TM run on Zr2Ti4TaMoGe4 (I4mm, no. 107) finished: density of states within about 0.4 eV of the Fermi level = 0.733 states/eV per atom
r2SCAN+SOC run on Ti4C3Ge MAX phase, Hf_{Ti} (6-fold site), 3.12% Hf doping finished: density of states within about 0.4 eV of the Fermi level = 0.269 states/eV per atom
BEEF-vdW run on Pd4NiAlP (P4/mmm, no. 123) finished: density of states within about 0.4 eV of the Fermi level = 0.268 states/eV per atom
HSE06 hybrid DFT run on Ti3In (Pm-3n), neutral In-on-Ti antisite, 32-atom cell finished: density of states within about 0.4 eV of the Fermi level = 0.892 states/eV per atom
HSE06 hybrid DFT run on rock-salt zirconium mononitride, Ru_{Zr}, 3.7% Ru doping finished: density of states within about 0.4 eV of the Fermi level = 0.262 states/eV per atom
r2SCAN meta-GGA run on Y2PdAu3Ga4 (P-4m2, no. 115), neutral Va_{Au} (5-fold site), supercell of 30 atoms finished: density of states within about 0.4 eV of the Fermi level = 0.463 states/eV per atom
r2SCAN+D3(BJ)-ATM run on HfPd9Sn2 (P4/mmm, no. 123) finished: density of states within about 0.4 eV of the Fermi level = 0.224 states/eV per atom
optB86b-vdW run on ordered Ta0.625Nb0.375C (R-3m, no. 166), O_{C} (site 1 of 4), 12.5% O doping finished: density of states within about 0.4 eV of the Fermi level = 0.357 states/eV per atom
r2SCAN+rVV10 run on RuCoGaSi (F-43m, no. 216), neutral Ru_{Co}, supercell of 32 atoms finished: density of states within about 0.4 eV of the Fermi level = 0.350 states/eV per atom
GGA-PBEsol run on Ta2Fe3Sn (P63/mmc), Ga substituting for Sn, 1 in 6 finished: density of states within about 0.4 eV of the Fermi level = 0.989 states/eV per atom, spin polarisation near the Fermi level = 2.92 %, net spin moment of the cell = 27.1 μB, largest spin moment on one atom = 1.558 μB
WC run on HfMnPd6 (P63/mmc, no. 194), Cr_{Mn}, 25% Cr doping finished: density of states within about 0.4 eV of the Fermi level = 0.688 states/eV per atom, spin polarisation near the Fermi level = 18.69 %, net spin moment of the cell = 14.31 μB, largest spin moment on one atom = 3.803 μB
DFT-LDA run on Ca3LaY3Te8 (R-3m, no. 166) finished: density of states within about 0.4 eV of the Fermi level = 0.292 states/eV per atom
GGA-PBEsol run on Sr2PdNi3Sn4 (P-4m2, no. 115), neutral Sn_{i}, supercell of 30 atoms finished: density of states within about 0.4 eV of the Fermi level = 0.538 states/eV per atom
HSE06 hybrid DFT run on CaNb23Au8 (I-4m2, no. 119) finished: density of states within about 0.4 eV of the Fermi level = 0.893 states/eV per atom
r2SCAN meta-GGA run on Pu2Ir (P31m) finished: density of states within about 0.4 eV of the Fermi level = 2.056 states/eV per atom, spin polarisation near the Fermi level = 72.63 %, largest spin moment on one atom = 5.388 μB
GFN1-xTB (tight binding) run on NbW3S6Se2 (Imm2, no. 44), Bi_{Se}, on 1 of 4 sublattice sites finished: density of states within about 0.4 eV of the Fermi level = 0.483 states/eV per atom
AM05 run on Y6PtIn2 (P-62m, no. 189), Pb_{In}, on 1 of 6 sublattice sites finished: density of states within about 0.4 eV of the Fermi level = 1.351 states/eV per atom
HSE06 hybrid DFT run on NbCo5Al4 (P4/mmm, no. 123) finished: density of states within about 0.4 eV of the Fermi level = 0.237 states/eV per atom
r2SCAN meta-GGA run on LaCo (P63/mmc, no. 194), neutral Co_{La}, supercell of 32 atoms finished: density of states within about 0.4 eV of the Fermi level = 0.719 states/eV per atom, spin polarisation near the Fermi level = -8.06 %, largest spin moment on one atom = 1.872 μB
optB88-vdW run on Ta6Co12AsP11 (P31m) finished: density of states within about 0.4 eV of the Fermi level = 0.588 states/eV per atom
r2SCAN meta-GGA run on paolovite (Pd2Sn), Ni_{Sn}, on 1 of 8 sublattice sites finished: density of states within about 0.4 eV of the Fermi level = 0.473 states/eV per atom
AM05 run on Pt3B (P6322, no. 182) finished: density of states within about 0.4 eV of the Fermi level = 0.424 states/eV per atom
GGA-PBEsol run on Ca2Rh4InGa3 (P-4m2), neutral Rh-on-Ga antisite (5-fold site), 30-atom cell finished: density of states within about 0.4 eV of the Fermi level = 0.527 states/eV per atom
GGA-PBEsol run on Ba3Sr2Ca (Pm, no. 6) finished: density of states within about 0.4 eV of the Fermi level = 1.566 states/eV per atom, shear modulus (Hill average) = 5.79 GPa, Young's modulus (Hill average) = 14.68 GPa, highest zone-centre vibration of the computed cell = 105.2 cm⁻¹, energy of mixing from Ba5Ca and Sr5Ca in the P-62m structure = 2.278 meV/atom, Poisson's ratio (Hill average) = 0.267